{"formula": "orthorhombic Sr3Zn4Sn4", "sg": "#71", "xc": "DFT (r2SCAN)", "mean Bader charge on strontium atoms [e]": 1.40, "mean Bader charge on zinc atoms [e]": -0.32, "mean Bader charge on tin atoms [e]": -0.73}
{"formula": "tetragonal CoPt9In2", "sg": "#123", "xc": "DFT (r2SCAN)", "total magnetic moment per atom [μB per atom]": 0.28}
{"formula": "orthorhombic La2PdIn3", "sg": "#25", "xc": "DFT (r2SCAN)", "mean Bader charge on lanthanum atoms [e]": 1.44, "mean Bader charge on palladium atoms [e]": -1.10, "mean Bader charge on indium atoms [e]": -0.59}
{"formula": "triclinic AmMoO4Br", "sg": "#2", "xc": "DFT (r2SCAN)", "distance to the convex hull [meV atom⁻¹]": 0.0, "E_coh [eV/atom]": 5.37, "crystal density [g/cm3]": 6.13, "E_form (SOC) [eV/atom]": -2.450}
{"formula": "tetragonal Ca2Ir3AgSn4", "sg": "#115", "xc": "DFT (r2SCAN)", "ΔH_f [eV/atom]": -0.42}
{"formula": "orthorhombic Y2CoPt", "sg": "#26", "xc": "DFT (r2SCAN)", "total magnetic moment per atom [μB per atom]": 0.00}
{"formula": "monoclinic CeGdCl3", "sg": "#12", "xc": "r2SCAN+U", "CBM effective mass [mₑ]": 28.00}
{"formula": "orthorhombic ordered In1.5Ga0.5Br3", "sg": "#36", "xc": "r2SCAN+rVV10", "calculated electronic band gap [eV]": 2.26}
{"formula": "Mg2SiO4", "sg": "P-3m1", "xc": "hybrid DFT (HSE06)", "calculated electronic band gap [eV]": 6.67, "expt.": "Mg2SiO4 (forsterite, Pnma): band gap 8.4 eV (single crystal)"}
{"formula": "orthorhombic VMo4Rh5", "sg": "#47", "xc": "DFT (r2SCAN)", "mean atoms-in-molecules (AIM) basin volume for V [Å3]": 10.1, "mean atoms-in-molecules (AIM) basin volume for Mo [Å3]": 13.4, "mean atoms-in-molecules (AIM) basin volume for Rh [Å3]": 15.8}
{"formula": "tetragonal Ta5W4Fe", "sg": "#123", "xc": "DFT (r2SCAN)", "maximum integrated spin magnetization within an atomic sphere [Bohr magnetons]": 1.75}
{"formula": "BaRh2As2", "sg": "C2/c", "xc": "DFT (r2SCAN)", "ρ × λ (worst axis) [×10⁻¹⁶ Ω m²]": 38.9}
{"formula": "hexagonal Ba2PtAuAs2", "sg": "#187", "xc": "r2SCAN+rVV10", "11 component of the elastic stiffness tensor in Voigt notation [GPa]": 138, "12 component of the elastic stiffness tensor in Voigt notation [GPa]": 69.9, "13 component of the elastic stiffness tensor in Voigt notation [GPa]": 33.8, "33 component of the elastic stiffness tensor in Voigt notation [GPa]": 96.6, "44 component of the elastic stiffness tensor in Voigt notation [GPa]": 30.8}
{"formula": "orthorhombic La2Mg4NiPd", "sg": "#38", "xc": "DFT (r2SCAN)", "nickel electric field gradient (V_zz) [×10²¹ V/m²]": 5.78, "η_Q(Ni)": 0.40, "absolute value of the nuclear quadrupole coupling constant of nickel [MHz]": 22.6, "highest pure quadrupole resonance frequency of nickel [MHz]": 11.6, "palladium electric field gradient (V_zz) [×10²¹ V/m²]": 13.4, "η_Q(Pd)": 0.59}
{"formula": "ScFe5", "sg": "F-43m", "xc": "DFT (r2SCAN)", "average volume per atom [Å3/atom]": 13.3}
{"formula": "tetragonal Sr3Ga2", "sg": "#127", "xc": "DFT (r2SCAN)", "magnetization [T]": 0.027, "Fermi-level spin polarization [%]": 23}
{"formula": "orthorhombic BaB2O4", "sg": "#74", "xc": "hybrid DFT (HSE06)", "calculated minimum direct band gap [eV]": 6.96, "calculated band-gap energy (incl. SOC) [eV]": 6.85, "expt.": "BaB2O4 (β, R3c): band gap 6.2 eV (single crystal, 298 K, direct)"}
{"formula": "ScPd4", "sg": "Imma", "xc": "DFT (r2SCAN)", "crystal density [g/cm3]": 9.89}
{"formula": "orthorhombic (NH4)2PO3F", "sg": "#33", "xc": "r2SCAN+rVV10", "electron DOS mass m_de [mₑ]": 0.54, "effective density of states in the conduction band at 300 K [cm⁻³]": 9.9e+18, "CB1–CB2 separation [eV]": 1.08, "hole effective mass m_h* [mₑ]": 8.8, "hole density-of-states effective mass [mₑ]": 9.8, "effective DOS N_v (T = 300 K) [cm⁻³]": 7.7e+20}
{"formula": "olivine Co2SiO4", "xc": "r2SCAN+U", "maximum integrated spin magnetization within an atomic sphere [Bohr magnetons]": 2.62, "mean spin-splitting energy over the uppermost 1 eV of the occupied bands [eV]": 0.014, "mean spin-splitting energy over the first 1 eV of the unoccupied bands [eV]": 0.001, "energy difference E_non-AM − E_AM between the most stable non-altermagnetic and altermagnetic orders [meV per magnetic atom]": 2.5, "expt.": "ordered moment 3.87 μB (single crystal, for Co, 2.5 K, Co1 (4a) site, neutron diffraction)"}
{"formula": "LaRhPdSbAs", "sg": "P4/nmm", "xc": "DFT (r2SCAN)", "As 4s orbital occupancy per atom": 1.6, "occupied As 4s band center relative to the Fermi level [eV]": -11.52, "As 4p orbital occupancy per atom": 3.6, "occupied As 4p band center relative to the Fermi level [eV]": -3.62}
{"formula": "tetragonal Co2RhGa3", "sg": "#123", "xc": "DFT (r2SCAN)", "interband part of Im ε(ω) at a photon energy of 0.5 eV": 38, "interband part of Im ε(ω) at a photon energy of 0.75 eV": 35, "interband part of Im ε(ω) at a photon energy of 1 eV": 23, "interband part of Im ε(ω) at a photon energy of 1.25 eV": 22, "interband part of Im ε(ω) at a photon energy of 1.5 eV": 18, "interband part of Im ε(ω) at a photon energy of 2 eV": 18}
{"formula": "orthorhombic Sr2NiPdO5", "sg": "#36", "xc": "r2SCAN+U", "hydrostatic pressure coefficient of the energy gap [meV/GPa]": -23.3, "calculated hydrostatic deformation potential of the gap (dE_g/dlnV) [eV]": 1.94, "calculated derivative of the smallest direct gap with respect to ln V [eV]": 1.81, "volume dependence of the magnetic moment, ∂ln m/∂ln V": 0.10, "bulk modulus under hydrostatic loading [GPa]": 83.1}
{"formula": "orthorhombic RbH2PO2", "sg": "#62", "xc": "DFT (r2SCAN)", "mean Bader charge on rubidium atoms [e]": 0.89, "mean Bader charge on hydrogen atoms [e]": -0.60, "mean Bader charge on phosphorus atoms [e]": 3.43, "mean Bader charge on oxygen atoms [e]": -1.56}
{"formula": "tetragonal Ta2Ni3", "sg": "#129", "xc": "DFT (r2SCAN)", "remark": "metallic, and in good metals electrons carry most of the heat", "bulk/shear modulus ratio": 2.56, "longitudinal sound velocity [km/s]": 5.15, "shear sound velocity [km/s]": 2.61, "average acoustic velocity [km/s]": 2.93, "θ_Debye [K]": 367, "minimum lattice contribution to the thermal conductivity [W m-1 K-1]": 1.0}
{"formula": "C13H16O", "sg": "Cc", "xc": "r2SCAN+rVV10", "CBM effective mass [mₑ]": 2.70}
{"formula": "trigonal Li3HoBiSb", "sg": "#156", "xc": "hybrid DFT (HSE06)", "remark": "4f levels left out", "calculated electronic band gap [eV]": 0.10}
{"formula": "orthorhombic NaNdGa4S8", "sg": "#70", "xc": "hybrid DFT (HSE06)", "remark": "4f levels left out", "calculated minimum direct band gap [eV]": 3.12}
{"formula": "Na4Ca2SnAs4", "sg": "Cc", "xc": "r2SCAN+rVV10", "mean Bader charge on sodium atoms [e]": 0.82, "mean Bader charge on calcium atoms [e]": 1.42, "mean Bader charge on tin atoms [e]": 0.59, "mean Bader charge on arsenic atoms [e]": -1.67}
{"formula": "tetragonal C14H24FeKN8", "sg": "#87", "xc": "r2SCAN+rVV10", "E_VBM − E_VBM(opposite spin) [eV]": 0.58, "energy of the other spin channel's band edge above the conduction band minimum [eV]": 2.98}
{"formula": "monoclinic BaMnFeF7", "sg": "#14", "xc": "r2SCAN+U", "hydrostatic pressure coefficient of the energy gap [meV/GPa]": -31.3, "calculated hydrostatic deformation potential of the gap (dE_g/dlnV) [eV]": 1.77, "calculated derivative of the smallest direct gap with respect to ln V [eV]": 1.71, "volume dependence of the magnetic moment, ∂ln m/∂ln V": 0.04, "bulk modulus under hydrostatic loading [GPa]": 56.5}
{"formula": "tetragonal Sc5ZrAl4", "sg": "#123", "xc": "DFT (r2SCAN)", "ρ × λ (worst axis) [×10⁻¹⁶ Ω m²]": 46.1}